DFT results

At the r²SCAN+rVV10 level, SnO (Pmn21) (+2.25% shear strain between [100] and [001]) shows a hole effective mass m_h* harmonically averaged over directions of 0.717 m_0.
At the HISS level, C4H5BrClN3 (P-1, No. 2) (remark: doubtful) shows a hole effective mass m_h* harmonically averaged over directions of 1.717 m_0.
At the PBEsol level, CsPZn (P-6m2, No. 187) shows a hole effective mass m_h* harmonically averaged over directions of 0.241 m_0.
According to LAK, Ge6Se8Sn (R-3, No. 148) (+1.2% shear deformation between [1-100] and [0001]) (remark: doubtful) has a hole effective mass m_h* harmonically averaged over directions of 1.001 m_0.
At the r2SCAN level, Ag3CuS8Si2Zn2 (P1, No. 1) (uniaxially strained by +2% along [010]) shows a hole effective mass m_h* harmonically averaged over directions of 0.942 m_0, an E_strained − E_unstrained of 1.628 meV per atom and an axial stress under uniaxial loading (tensile positive) of 1.334 GPa.
According to r²SCAN+rVV10, LaMg2O6Ta (R-3, No. 148) (remark: doubtful) has a hole effective mass m_h* harmonically averaged over directions of 2.688 m_0.
At the r2SCAN level, Br2ClHTl4 (P2/m, No. 10) shows a hole effective mass m_h* harmonically averaged over directions of 0.571 m_0, a G_Hill of 6.19 GPa, a VRH-averaged elastic modulus E of 16.71 GPa, a Poisson's ratio (Voigt–Reuss–Hill average) of 0.349 and a longitudinal acoustic velocity (polycrystalline average) of 2.005 km s⁻¹.
According to r²SCAN+rVV10, BiI6KMg (P312, No. 149) ((0001) plane strained biaxially by +0.5%) (remark: doubtful) has a hole effective mass m_h* harmonically averaged over directions of 1.908 m_0.
According to r²SCAN+rVV10, Ac2Br2SeTe (P-3m1, No. 164) has a hole effective mass m_h* harmonically averaged over directions of 0.384 m_0.
At the r2SCAN level, Cu2ZnGeS4 (Aem2) (remark: doubtful) shows a hole effective mass m_h* harmonically averaged over directions of 0.720 m_0.
At the rVV10 level, Rb2HCl (P4/mmm) shows a hole effective mass m_h* harmonically averaged over directions of 1.469 m_0, a G_Hill of 8.94 GPa, a VRH-averaged elastic modulus E of 22.83 GPa, an elastic stiffness constant C11 of 28.48 GPa and an elastic stiffness constant C12 of 17.96 GPa.
According to r2SCAN, GeH6Sr (R-3m, No. 166) has a hole effective mass m_h* harmonically averaged over directions of 0.612 m_0, a G_Hill of 24.61 GPa, a VRH-averaged elastic modulus E of 61.79 GPa, an elastic stiffness constant C11 of 77.53 GPa and an elastic stiffness constant C12 of 21.23 GPa.
According to r2SCAN, Al3AsS3 (Cm) (remark: doubtful) has a hole effective mass m_h* harmonically averaged over directions of 0.658 m_0.
At the PBEsol level, AgAsNa2S4 (Pmn21, No. 31) (with the lattice vectors of AgCu2AsS4) shows a hole effective mass m_h* harmonically averaged over directions of 0.611 m_0.
At the r2SCAN level, AsNa2O4Tl (I-42m, No. 121) (with the lattice vectors of Na2TlPO4) shows a hole effective mass m_h* harmonically averaged over directions of 1.304 m_0.
According to HSE06+D3, C18H10Cl2O2Se2 (P-1, No. 2) (pressure: 1 GPa) (remark: doubtful) has a hole effective mass m_h* harmonically averaged over directions of 4.646 m_0.
According to LDA, Cl5HSi2 (P21/c, No. 14) (uniaxial [001] strain of +3.6%, laterally clamped) has a hole effective mass m_h* harmonically averaged over directions of 3.342 m_0.
According to TASK, Ga2STe2 (Imm2, No. 44) ((100) plane strained biaxially by +0.75%) has a hole effective mass m_h* harmonically averaged over directions of 0.541 m_0.
At the HSE06 level, Ta4Os2NiPdSn4 (I-4) (-1.5% biaxial strain in the (001) plane) (remark: doubtful) shows a hole effective mass m_h* harmonically averaged over directions of 4.710 m_0.
At the LAK level, B2O6PbSn (R-3, No. 148) shows a hole effective mass m_h* harmonically averaged over directions of 1.936 m_0.
According to LDA, an atomically thin sheet of I2Pb (+1% equibiaxial in-plane strain) has a hole effective mass m_h* harmonically averaged over directions of 0.971 m_0.
According to r2SCAN, Ag2S3Si (Cc, No. 9) (with the lattice vectors of Ag2GeS3) has a hole effective mass m_h* harmonically averaged over directions of 1.484 m_0.
At the PBEsol level, beta-Zn2V2O7 (C2/m) (-4.5% biaxial strain in the (001) plane, other dimensions held) (remark: doubtful: it relaxed to a cell whose proportions differ from the given one's by over 8%) shows a hole effective mass m_h* harmonically averaged over directions of 2.258 m_0, an E_strained − E_unstrained of 46.08 meV per atom and an average of the two in-plane principal stresses (tension taken as positive) of -14.71 GPa.
At the r2SCAN level, Hf2La2O5Se2 (I4/mmm, No. 139) ((001) plane strained biaxially by +1.5%) shows a hole effective mass m_h* harmonically averaged over directions of 0.602 m_0, an E_strained − E_unstrained of 5.432 meV per atom and an average of the two in-plane principal stresses (tension taken as positive) of 3.244 GPa.